single copper adatom on Ta(110) whose surface layer is a quarter Au
functional: r2SCAN+rVV10
remark: the added element's arrangement is assumed
energy change on exchange with a surface atom: -0.155 eV

single molybdenum adatom on Co(0001) whose surface layer is a quarter Pb
functional: RPBE
remark: the adatom is metastable, as it's lower once it enters or rearranges the surface; the added element's arrangement is assumed
energy change on exchange with a surface atom: -1.632 eV

single molybdenum adatom on W(110) whose surface layer is a quarter Co
functional: GGA-PBEsol
remark: the added element's arrangement is assumed
energy change on exchange with a surface atom: 0.347 eV

single Ru adatom on Ru(0001) with 25% of the surface-layer atoms replaced by Mg
functional: GGA-PBEsol
remark: the added element's arrangement is assumed
energy change on exchange with a surface atom: -1.277 eV

single tungsten adatom on Cu(100) whose surface layer is a quarter Mn
functional: GGA-PBEsol
remark: the adatom is metastable, as it's lower once it enters or rearranges the surface; functionals disagree on its spin; the added element's arrangement is assumed
energy change on exchange with a surface atom: -0.604 eV

a single Rh adatom on Ir(110)
functional: GGA-PBEsol
energy change on exchange with a surface atom: 0.309 eV

Ru adatom on Ag(110)
functional: r2SCAN+rVV10
remark: the adatom is metastable, as it's lower once it enters or rearranges the surface
energy change on exchange with a surface atom: -0.242 eV

Co adatom on Mo(100)
functional: GGA-PBEsol
remark: functionals disagree on its spin
energy change on exchange with a surface atom: -0.037 eV

Mo adatom on Fe(100)
functional: RPBE
energy change on exchange with a surface atom: -0.642 eV

single Ru adatom on a single pseudomorphic layer of Cu on Rh(111)
functional: GGA-PBEsol
remark: the adatom is metastable, as it's lower once it enters or rearranges the surface; it's partly embedded in the top layer; functionals disagree on its spin; the added element's arrangement is assumed
energy change on exchange with a surface atom: -1.149 eV